First-principles data

When the gas-phase reaction SnH3(NCO) → SnH2 + HNCO is calculated with ωB97M-V//PBE0-D3(BJ) (remark: not checked against measurements), the ΔH‡_298K for a single step is 221.1 kJ mol⁻¹, the one-step free-energy barrier, ΔG‡, at T = 298 K and p = 1 bar is 221 kJ mol⁻¹, the one-step free-energy barrier, ΔG‡, at T = 500 K and p = 1 bar is 221 kJ mol⁻¹ and the one-step free-energy barrier, ΔG‡, at T = 700 K and p = 1 bar is 220 kJ mol⁻¹.

When a vacancy on the O sublattice (V_O) in m-zirconia (charge -1, spin 1/2, on the O site with 4 Zr at a mean 2.21 Å, about C1 symmetry, nucleus: Zr with 6 O at 2.11 to 2.22 Å, 3.31 Å from the atom with the most spin) is calculated with r²SCAN on HSE06 geometries (remark: hardly checked against measurements for such a metal; much of the isotropic part may be the PAW potential's error; the isotropic part is numerically unsure by about 3 MHz; the orbital term is left out, and may be large; the isotropic part lacks core polarization; in a test radical the isotropic part was over 25% off the all-electron value), the isotropic component of the ⁹¹Zr hyperfine tensor is 23.3 MHz.

We ran rev-vdW-DF2 on a layer of adsorbed C2H5C5H4 on a Ni(111) slab (slab cell with a surface area of 0.85 nm²) and found that its work function of the adsorbate-covered surface at 1.2 per nm² is 4.15 eV, its average QTAIM (Bader) charge per adsorbate at 1.2 nm⁻² is -0.30 e, its work function of the adsorbate-covered surface at 2.4 per nm² is 3.65 eV, its average QTAIM (Bader) charge per adsorbate at 2.4 nm⁻² is -0.41 e, its work function of the adsorbate-covered surface at 3.5 per nm² is 3.50 eV and its average QTAIM (Bader) charge per adsorbate at 3.5 nm⁻² is -0.45 e.

When an O atom (bonded to 2 In and 1 Ga; 3.91 Å from the defect) at interstitial H (charge -1; as H on metal; nearest metals In at 1.8 Å, In at 2.0 Å, Ga at 3.3 Å, Ga at 3.4 Å and Ga at 3.5 Å) in non-crystalline In-Ga oxide of metal composition In:Ga = 3:1 is calculated with r2SCAN (remark: such values missed their lab check; a learned potential made the glass; usually not the lowest form at this charge; includes a lasting rearrangement of the glass), the ¹⁷O quadrupolar coupling constant C_Q is 5.22 MHz and the EFG tensor asymmetry is 0.45.

When Ga/F co-doped SrTiO₃ perovskite (1 Ga replacing Ti and 1 F replacing O per 8 f.u.) (most stable of the arrangements considered, mechanically free, symmetry Pm) is calculated with r²SCAN+rVV10 (remark: not checked against measurements; its symmetry isn't settled), the maximum displacement of oxygen atoms from their ideal sites is 0.21 angstrom and the maximum displacement of fluorine atoms from their ideal sites is 0.20 angstrom.

When the etch step (*N)2(*NH)SiF + HF(g) + NH3(g) → (*N)(*NH)SiF2 + *NH + NH3(g) (HF breaking the Si-N back bond (to *N), with NH3 as the proton's relay) on β-Si₃N₄(0001) with 6.0 × 10¹⁴ OH/cm² and 6.0 × 10¹⁴ NH/cm² (A_cell = 1.50 nm²) is calculated with rev-vdW-DF2//r²SCAN+rVV10 (remark: r2SCAN+rVV10 missed its lab check on barriers; a better way to the gas may need less; the surface is metastable, as it has a lower form), the overall Ea (max. rise from any state to a later one, incl. desorption) is 1.42 eV.

We ran unimolecular rate theory on ωB97M-V//PBE0-D3(BJ) on gaseous WOF (p = 10 Pa, p(N₂) = 100 Pa) (remark: this method missed its lab check on main-group rates; spin-orbit coupling is treated only roughly; a ground state's spin is unsure) and found that its log10 of the upper-bound overall first-order rate of one-step unimolecular decomposition in s⁻¹ at 100 °C is -68.4, its log10 of the upper-bound overall first-order rate of one-step unimolecular decomposition in s⁻¹ at 200 °C is -51.9, its log10 of the upper-bound overall first-order rate of one-step unimolecular decomposition in s⁻¹ at 300 °C is -41.2 and its log10 of the upper-bound overall first-order rate of one-step unimolecular decomposition in s⁻¹ at 400 °C is -33.7.

We ran rev-vdW-DF2 on r²SCAN+rVV10 geometries on one Ar atom on free-standing monolayer 1H-MoS2 with one Mo vacancy (remark: r2SCAN+rVV10 missed its lab check on the few such cases measured) and found that its physical adsorption energy (negative = energetically favorable) is -0.086 eV.

When a parallel bilayer of GaS on H-MoTe2 in AbA CaaC stacking (site order bottom to top, uppercase = anion, coherently strained layers) is calculated with optB86b-vdW (remark: not checked against measurements; sensitive to the choice of valence shells), the energy relative to AbA BccB stacking is 12.29 meV per unit cell and the d_int (distance between the layers' facing atomic planes) is 3.355 angstrom.

When the reaction CH3C(CH3)NC(CH3)N* → CH3C(CH3)N* + CH3CN* on Co/Si-terminated CoSi(100) is calculated with harmonic transition-state theory on rev-vdW-DF2 (remark: this method missed its lab check on barriers), the 200 °C forward rate constant, log10(k/s⁻¹) is 6.6, the 300 °C forward rate constant, log10(k/s⁻¹) is 7.6, the 400 °C forward rate constant, log10(k/s⁻¹) is 8.4 and the log10 of the backward rate constant in site⁻¹ s⁻¹ at 300 °C and unit coverages is 2.8.

When a Zn atom (bonded to 4 O at 1.92 to 2.05 Å) (the lower in coupling of 2 such) in non-crystalline Ga-Zn oxide of metal composition Ga:Zn = 1:1 (non-defective cell, melt-quench realization 1) is calculated with LAK on r²SCAN geometries (remark: such values missed their lab check; a learned potential made the glass), the ⁶⁷Zn NQCC (C_Q) is -19.8 MHz.

We ran HSE06 ΔSCF on r²SCAN geometries on an O atom (of a hydroxyl; neighbours In at 2.13 Å (which has 5 O), In at 2.27 Å (6 O); H at 0.969 Å; 0.97 Å from the defect) at interstitial H (charge -1; as a hydroxyl; nearest metals In at 2.6 Å, In at 2.7 Å, Zn at 2.8 Å, Ga at 2.8 Å and Zn at 3.2 Å) in amorphous oxide with a metal composition of In:Ga:Zn = 2:1:1 (remark: a learned potential made the glass; it may ionize in a larger cell; metals trap two of the electrons, and in HSE06 such forms are almost never as stable as charge +1; without the cell's charged background, about 0.2 eV higher per unit of positive charge) and found that its O 1s core-level binding energy shift relative to the O average in the defect-free film is 1.42 eV.

We ran transition-state theory on ωB97M-V//r²SCAN+rVV10 on the reaction O-H* + SiMe2Cl2 → O-SiMe2Cl* + HCl (SiMe2Cl2 = dichlorodimethylsilane) on a-SiO₂ (4.1 OH/nm²) (1.45 nm² surface unit cell, gas-phase pressure of 10 Pa) (remark: r2SCAN+rVV10 missed its lab check on sticking probabilities; one patch of a glass that a learned potential made; the reference surface relaxed to a lower form; the slab has a lower form) and found that its log10 of the backward rate constant (s⁻¹) at 250 °C is 2.2 and its log10 of the fraction of impinging molecules that react at 250 °C is -8.2.

When interstitial H in non-crystalline Ga₂O₃ (sample-averaged) is calculated with r2SCAN (remark: a learned potential made the glass; not checked against measurements; the RPA puts such levels lower in energy), the depth of the (+1/-1) level below the conduction band edge with each charge state at its most stable site and only the hydride counted at -1 is -0.37 eV and the E_CBM − ε(+1/-1), each charge state in its own ground-state site is -0.23 eV.

We ran r²SCAN with HSE06 band edges + a hydrogenic model with r²SCAN's band mass on an interstitial B atom (Bᵢ) in argutite (germanium dioxide) (remark: a lower state may be missing; the host's gap may be too narrow) and found that its (+1/0) defect level above the top of the valence band is 3.73 eV and its (+1/0) defect level below the bottom of the conduction band is 0.02 eV.

We ran binary-encounter-Bethe (BEB) theory on Hartree-Fock orbitals with an ωB97M-V threshold on gaseous Fe(CO)(NO)2 (name: carbonyldinitrosyliron) (remark: not checked against measurements; its ionization threshold is unsure; Hartree-Fock's electronic state may differ from DFT's; spin-contaminated) and found that its maximum total electron-impact ionization cross section is 10.5 Å² and its electron energy at the ionization cross section maximum is 104 eV.